Calculated properties

formula & space group & system & method & remark & maximum change in position of a host atom [Å] \\
\hline
Cd2 Sb2 Yb1 & P$\bar{3}$m1 & neutral carbon interstitial, 30-atom cell & r²SCAN & - & 0.203 \\
Al5 W2 & P4/mbm & neutral missing aluminum atom (site 2 of 2), 42-atom cell & r²SCAN & - & 2.171 \\
Mn1 Pt8 & I4/mmm & neutral carbon interstitial, 27-atom cell & GGA-PBEsol & - & 0.088 \\
Ca1 Mg1 N3 Ta1 & P2$_{1}$/m & neutral hydrogen interstitial, 24-atom cell & r²SCAN & - & 0.248 \\
Bi1 K1 Mg1 & P4/nmm & neutral argon interstitial, 24-atom cell & r²SCAN & - & 0.213 \\
MnIr8 & I4/mmm & neutral N interstitial, 27-atom cell & GGA-PBEsol & - & 0.138 \\
K3Ag2F7 & Ccce & neutral F vacancy (site 2 of 3), 24-atom cell & GGA-PBEsol & - & 0.307 \\
Ca1 Sb1 Sn2 & P4/mmm & neutral tin self-interstitial, 32-atom cell & r²SCAN & - & 1.514 \\
HfTi2AlN & Cmcm & neutral Hf vacancy, 30-atom cell & r²SCAN & - & 0.100 \\
Co5 Ga3 Sn2 & P2$_{1}$/m & neutral tin self-interstitial, 40-atom cell & r²SCAN & doubtful: a label or description may not fit the structure that was computed & 2.892 \\
Cu1 O6 Sr1 Te1 & P312 & neutral lithium interstitial, 27-atom cell & r²SCAN & - & 0.163 \\
CsLiMnTe2 & I-4m2 & neutral Li interstitial, 45-atom cell & r²SCAN & not the ground state & 0.543 \\
Al1 Ba1 Cu1 Zn1 & R3m & neutral hydrogen interstitial, 32-atom cell & r²SCAN & - & 0.161 \\
Mn1 Se8 Ti4 & I$\bar{4}$m2 & neutral hydrogen interstitial, 26-atom cell & GGA-PBEsol & - & 0.249 \\
Se10 Ti4 Zr1 & P$\bar{3}$m1 & neutral selenium self-interstitial, 45-atom cell & r²SCAN+D3(BJ) & - & 0.654 \\
Ga5 Hf1 Ir6 & Immm & neutral hydrogen interstitial, 24-atom cell & r²SCAN & - & 0.113 \\